formula & symmetry & method & density [g/cm3] \\
\hline
U-Ru-Ga compound URuGa5 & #123 & r²SCAN & 9.03 \\